Computed values

Q: What does DD-PBE0 on HSE06 geometries give for the v_Ge-v_Si associate in zincblende Si0.5Ge0.5 (No. 216) (C1-like S = 1/2 center in charge state -3 in the ordered alloy) (remark: sensitive to the k-mesh)?
A: The spin population summed over all Ge atoms is 0.59 electrons and the spin population summed over all Si atoms is 0.41 electrons.

Q: What does PBEsol on HSE06 geometries give for the Ge_Si-O_N associate in β-silicon nitride (defect charge 0, S = 1/2, N position (3 × Si, d_avg = 1.73 Å), ~Cs point symmetry) (remark: this charge is never the stable one)?
A: The spin population summed over all Ge atoms is 0.48 electrons, the spin population summed over all N atoms is 0.47 electrons, the spin population summed over all O atoms is 0.00 electrons and the spin population summed over all Si atoms is 0.04 electrons.

Q: What does PBEsol on HSE06 geometries give for the Ge_Si-P_Si associate in α-quartz silica (0 charge state, S = 1/2, symmetry close to C1) (remark: this charge is never the stable one)?
A: The spin population summed over all Ge atoms is 0.46 electrons, the spin population summed over all O atoms is 0.51 electrons, the spin population summed over all P atoms is 0.01 electrons and the spin population summed over all Si atoms is 0.02 electrons.

Task: estimate the DD-PBE0 on HSE06 geometries result for interstitial H in alpha-quartz GeO2 (P3121) (charge 0, spin 1/2, about C1 symmetry) (remark: this charge is never the stable one).
Answer: spin population summed over all Ge atoms 0.52 electrons, spin population summed over all H atoms 0.02 electrons and spin population summed over all O atoms 0.46 electrons

Task: estimate the HSE06 result for Ge on Si's site next to a vacancy of Si in diamond cubic Si (Fd-3m) (charge +1, spin 1/2, about Cs symmetry) (remark: sensitive to the k-mesh).
Answer: spin population summed over all Ge atoms 0.06 electrons and spin population summed over all Si atoms 0.94 electrons

Task: estimate the PBEsol on HSE06 geometries result for the v_Ge-O_i associate in germanium (lattice parameters fixed at measured values, defect charge -1, total spin 1/2, approximate point group Cs) (remark: probably depends on the cell's size; sensitive to the k-mesh).
Answer: spin population summed over all Ge atoms 0.98 electrons and spin population summed over all O atoms 0.02 electrons